Computed values

Q: What does r2SCAN+rVV10//rev-vdW-DF2 give for *AlH₃Cl + *RuCl₃ → *RuHCl₃ + *AlH₂Cl on the mixed Al/Ru-terminated RuAl(110) surface (remark: this method puts whole depositions too far uphill; the slab's lower magnetic state isn't used)?
A: The ΔE of reaction with adsorbates at infinite separation is -1.17 eV.

Task: estimate the r2SCAN+rVV10 result for the reaction Ti-O + H2S → Ti-SH + H-O of one molecule with one Ti-O bond in a-TiO₂ (product state at one 1.88 Å bond chosen for a low-energy transition state, attacked Ti bonded to 6 O, leaving O bonded to 3 Ti at 94° and 131° to that bond) (remark: a learned potential made the glass; other bonds change too; the attacked bond doesn't fully break).
Answer: d(Ti–O) between the attacked and leaving atoms 2.11 Å, distance between the attacked Ti and the S of the molecule 2.84 Å, S–H distance (S from the molecule, H the transferred atom) 2.09 Å and internuclear distance r from the migrating H to the leaving-group O 0.99 Å

Task: estimate the r2SCAN meta-GGA result for N in an interstitial position neighboring an Al-site vacancy in Al₃Nb (niobium trialuminide) (I4/mmm) (V_Al at Wyckoff 4d, D0₂₂ (Al3Ti-type)) (remark: not checked against measurements).
Answer: formation energy above that of the most favorable N site, at the Al-rich extreme where the formation energy of a native defect falls to zero 3.15 eV, formation energy above that of the most favorable N site, at the Nb-rich extreme where the formation energy of a native defect falls to zero 0.74 eV and ΔE_f relative to the most stable N site (midpoint chemical potentials) 1.29 eV

Q: What does rev-vdW-DF2 give for dissociation of adsorbed SiI₂OC(CH₃)(CHC(CH₃)(O)) into adsorbed acetylacetonate (acac) and adsorbed SiI₂ on the Co/Si-terminated (110) surface of CoSi₂ (acac: acetylacetonate)?
A: The O-Si bond length in the transition state (breaking bond) is 2.73 Å, the transition-state imaginary-mode wavenumber with immobile slab atoms, sign dropped is 11 cm^-1, the Bader charge on the adsorbate in the transition state (net) is -2.05 e and the ZPE difference between transition state and initial state is -0.02 eV.

Q: What does ωB97M-V//r2SCAN+rVV10 give for the ligand transfer F* + HI → I* + HF, which hands I to a top Zn atom (originally bonded to 4 F and 1 O) on fluorine-passivated wurtzite ZnO(10-10) with 11.9 fluorine atoms per nm² (surface unit cell of 1.34 nm²) (remark: r2SCAN+rVV10 missed its lab check on barriers; a more strongly bound state lies off this path; the surface is metastable, as it has a lower form)?
A: The overall barrier height with desorption, max(E_j − E_i) for state j after state i is 0.20 eV.

Q: What does binary-encounter-Bethe (BEB) theory on G0W0 levels//ωB97X-D3(BJ) give for gaseous TiOI2 (name: diiodooxotitanium) (remark: not checked against measurements)?
A: The total electron ionization cross section at 70 eV is 15.5 Å², the total electron ionization cross section at 100 eV is 14.5 Å², the total electron ionization cross section at 200 eV is 11.0 Å², the total electron ionization cross section at 500 eV is 6.31 Å² and the total electron ionization cross section at 1000 eV is 3.79 Å².

Q: What does DFT-LDA give for a bilayer of GaSe-type GaInS2 (S-In-Ga-S from the bottom) on SnSe2 sliding from AbC AbbA to AbC BccB stacking (anion positions in capital letters, lowest plane first, strained to remove the lattice mismatch) (remark: not checked against measurements)?
A: The cell parameter a is 3.712 Å, the change in the electrostatic potential step (top vacuum minus bottom vacuum) is 8.9 mV, the 2D ferroelectric polarization (half the magnitude of the out-of-plane dipole change per area on switching) is 0.040 pC/m, the E_barrier for interlayer sliding out of AbC AbbA stacking is 19.82 meV per unit cell, the ΔE_slide/A out of AbC AbbA stacking is 1.661 meV/Å^2 and the ΔE_slide out of AbC BccB stacking is 14.26 meV per unit cell.

Task: estimate the optB86b-vdW result for HfSSe stacked AbC AcB on a ZrS₂ layer, its S side down and Se side up (S-Hf-Se) (anion positions in capital letters, lowest plane first, strained to remove the lattice mismatch) (remark: not checked against measurements).
Answer: calculated electronic band gap 0.46 eV

Task: estimate the r2SCAN+rVV10 result for the etch step (*Si)2(*SiCl)SiCl + HCl(g) → (*Si)(*SiCl)SiCl2 + *SiH (HCl breaking the Si-Si back bond; doped with As; As in place of a subsurface Si, two bonds from the site) on Cl-terminated Si(100)-(2×1) (one Cl per dimer atom) (1.18 nm² supercell) (remark: a state is metallic, and so sensitive to the k-mesh; other bonds change too).
Answer: ΔE_ZPE, adsorbed reactant to TS -0.02 eV and vibrational zero-point correction to the saddle-point energy relative to the infinitely separated reactants -0.01 eV

Task: estimate the HSE06 on r2SCAN+rVV10 geometries result for non-polar orthorhombic (Pbcn) ZrO2 with S on 6.25% of the anion sites (Zr₃₂O₆₀S₄ supercell, zero stress) (remark: not checked against measurements).
Answer: highest occupied state relative to that of the ferroelectric Pca2_1 phase (anion alignment) -0.45 eV and conduction-band-minimum shift from the polar Pca21 phase's value, anion-aligned 0.27 eV

Task: estimate the DD-PBE0 on HSE06 geometries result for a vanadium substitutional on Al in alpha-aluminium oxide (R-3c) (charge 0, spin 1, about C3 symmetry, nucleus: Al with 6 O at 1.85 to 1.97 Å, 3.52 Å from the atom with the most spin, mean of 6 alike).
Answer: quadrupole coupling constant C_Q(²⁷Al) 2.29 MHz and Voronoi spin population of the atom 0.002 electrons

Task: estimate the r2SCAN+rVV10 result for the etch step (*Ge)2GeCl2 + HCl(g) → (*Ge)GeCl3 + *GeH (HCl breaking the Ge-Ge back bond; once the site has reacted with 1 HCl) on Si0.5Ge0.5(100)-(2×1), with one Cl on each dimer atom (at the Ge that starts bonded to Cl at 2.17, Cl at 2.18, Ge at 2.45 and Ge at 2.46 Å, whose 2.46 Å bond breaks, 1.22 nm² cell) (remark: this method missed its lab check on barriers; includes the strain of a crowded layer; one random arrangement of the alloy).
Answer: activation energy E_a with respect to the adsorbed reactant state 1.61 eV, saddle-point energy relative to the separated-reactant asymptote 1.40 eV, E_a (reverse) 1.64 eV and overall barrier height (largest energy of any state relative to any preceding state) 1.61 eV

Q: What does DFT (PBEsol) give for the band of the symmetric Al-C stretch of CH2 bonded to Al and C (mixed with the Hf-O stretch of OH bonded to Al and Hf; one mode per cell) at the reacting site after the step O-H* + AlEt3 → O-AlEt2* + C2H6 on hydroxyl-terminated monoclinic HfO₂(-111) with 2.3 terminal and 2.3 bridged OH per nm² (1.3 nm² supercell) (remark: not checked against measurements; the product may have lower forms; rough, from few k-points)?
A: The integrated IR absorption intensity per cell, summed over both in-plane polarisations is 5.4 km/mol.

Q: What does HSE06 on r2SCAN+rVV10 geometries give for rock salt Al0.67Sc0.33N with Zn on 2.08% of the cation sites and Ti on 2.08% of the cation sites (stress-free, one quasi-random Al30Sc16TiZnN48 cell) (remark: not checked against measurements)?
A: The valence band offset relative to the wurtzite phase (anion-aligned) is 0.84 eV and the LUMO level relative to the wurtzite phase's LUMO, aligned at the anions is -0.96 eV.

Task: estimate the RPBE ΔSCF on r2SCAN+rVV10 geometries result for a Co atom (bonded to 3 C and N, and to 3 Cu of the surface) of intact adsorbed Co(CO)3(NO) on bare (111)-oriented copper surface (adsorbed at a surface density of 1.14 × 10¹⁴ per cm²) (remark: its lab check passed, but had no case like this; its calibration, in a metal, may not carry over; less sure for a transition metal in a compound).
Answer: Co 2p3/2 core-level binding energy relative to E_F (calibrated against one experimental peak) 779.63 eV

Task: estimate the RPBE//rev-vdW-DF2 result for SiHCl₂ on Si-terminated tetragonal MoSi₂(112) with 2.4 (CH₃)₃CN nm⁻² preadsorbed (1.65 nm² surface supercell) (remark: the same calculation in rev-vdW-DF2 missed its lab check on clean surfaces; the layer rearranges into a higher form than its reference, and a lower one may exist).
Answer: formation energy referenced to gas-phase HCl, SiH₄ and H₂ -0.89 eV

Q: What does r2SCAN meta-GGA give for threefold-coordinated Si atom bonded to two Si and one O, close to the Al₂O₃/Si(001) interface (0.6 Å into the Si from interface 1, the upper (001) face of Si against Al2O3, total charge 0, reaction: among the atoms of Si-H + HCl, a step that breaks Si-H and O-H and forms Si-Cl, Al-O and H-H) (remark: one path at one site in one model; a more direct path may be much lower; not checked against measurements)?
A: The forward reaction barrier is 1.08 eV.

Task: estimate the r2SCAN meta-GGA result for a Ga atom (with a share of the trapped electrons; neighbours O at 1.84, 1.92 and 1.99 Å; nearest metal Ga at 2.52 Å; 3.95 Å from the defect) at interstitial H (charge -1; as a hydroxyl; nearest metals Ga at 2.4 Å, Ga at 2.5 Å, Ga at 2.6 Å, Ga at 2.8 Å and Zn at 3.0 Å) in amorphous oxide of Ga and Zn in the atomic ratio 2:1 (remark: not checked against measurements; a learned potential made the glass; metals trap two of the electrons; includes a lasting rearrangement of the glass; without the cell's charged background, about 0.2 eV higher per unit of positive charge; with the core hole its sign may differ).
Answer: initial-state ΔBE(Ga 1s) vs. the Ga mean in the defect-free film 0.10 eV and Ga 1s binding energy shift without final-state effects, relative to the same atom in the absence of the defect 0.27 eV

Task: estimate the r2SCAN meta-GGA result for a Zn atom (bonded to 4 O; 3.72 Å from the defect) at an O vacancy (charge 0; the missing O was bonded to 1 Ga and 2 Zn; nearest metals Zn at 1.3 Å, Ga at 1.6 Å, Zn at 2.2 Å, Zn at 3.4 Å and Ga at 3.4 Å) in amorphous Ga-Zn oxide (Ga:Zn = 1:2) (remark: not checked against measurements; a learned potential made the glass; with the core hole its sign may differ).
Answer: initial-state ΔBE(Zn 1s) vs. the Zn mean in the defect-free film -0.06 eV and Zn 1s binding energy shift without final-state effects, relative to the same atom in the absence of the defect -0.04 eV

Q: What does r2SCAN on HSE06 geometries give for a C substitutional on B neighboring an O substitutional on N in cubic boron nitride (charge -1, spin 1/2, about Cs symmetry, nucleus: N with 4 B at 1.52 to 1.57 Å, 3.53 Å from the atom with the most spin, mean of 2 alike)?
A: The quadrupolar coupling constant C_Q for nitrogen-14 is -0.39 MHz and the Voronoi spin population of the atom is 0.008 electrons.

Task: estimate the ωB97M-V/SMD//B3LYP-D4 result for NH₃-assisted H₂O₂ oxidation of the Si–H bond in Si(SiH₃)F₂-H in water (Si cluster model) (multi-step oxidation pathway, 3 extra explicit waters, 1 mol L⁻¹ pre-associated etchant) (remark: this method missed its lab check; probably too high, as this functional overestimates saddles with a long O-O bond).
Answer: gas-phase electronic energy component of the Gibbs free energy of activation at 25 °C 53.2 kJ/mol, solvation contribution to the Gibbs free energy of activation (implicit solvent, 25 °C) 41.2 kJ/mol, ΔZPE term of the free-energy barrier ΔG‡ at 25 °C -14.4 kJ/mol, thermal enthalpy term ΔH‡_therm of the Gibbs energy of activation at 25 °C 2.2 kJ/mol and −TΔS contribution to ΔG‡ at 25 °C -4.6 kJ/mol

Q: What does HSE06 hybrid DFT give for an Al substitutional on La neighboring an Y substitutional on La in A-type lanthanum(III) oxide (charge -1, spin 1/2, about Cs symmetry, nucleus: La with 7 O at 2.36 to 2.72 Å, 6.96 Å from the atom with the most spin) (remark: the isotropic part lacks core polarization)?
A: The smallest-magnitude principal value of the ¹³⁹La hyperfine tensor is 11.7 MHz, the middle eigenvalue of the ¹³⁹La hyperfine interaction tensor (ordered by absolute value) is 12.5 MHz and the eigenvalue of the ¹³⁹La hyperfine interaction tensor with the largest absolute value is 12.6 MHz.

Task: estimate the PBEsol on HSE06 geometries result for interstitial O (charge 0; 0.3 Å into the amorphous Al2O3 from the interface; nearest its centre are O at 0.0 Å, O at 1.5 Å and Al at 1.8 Å) in a stack of amorphous InGaZn₄O₇ with an amorphous Al₂O₃ overlayer (remark: atoms' shifts narrowly missed their lab check; one small model of the interface).
Answer: defect-induced initial-state O 1s binding-energy shift averaged over 2 atoms 2.9 Å from the defect center (lower-valued of 2 site types at that distance) -0.06 eV, defect-induced ΔE_B(O 1s) (initial state, one atom 2.9 Å from the defect center, higher of 2 distinct values there) 0.08 eV, defect-induced Ga 2p BE shift in the initial-state approximation (one atom, 2.9 Å from the defect center) -0.01 eV, defect-induced Al 2p BE shift in the initial-state approximation (one atom, 3.0 Å from the defect center) 0.04 eV, defect-induced O 1s BE shift in the initial-state approximation (one atom, 3.0 Å from the defect center) -0.07 eV and change in O 1s binding energy on introducing the defect (initial-state model, single atom, lower in value of 2 kinds of site 3.1 Å from the defect centre) -0.09 eV

Q: What does HISS give for a C dangling bond back-bonded to three Si atoms near the interface of SiO₂ on the polar faces of 4H-SiC (model 3) (0.9 Å inside 4H-SiC from interface 2, SiO₂/4H-SiC on the (000-1) C face) (remark: one site in one model; one charge is only metastable; the same calculation in HSE06 failed its lab check)?
A: The position of the +1/0 charge transition level relative to the valence-band maximum of 4H-SiC is -0.11 eV.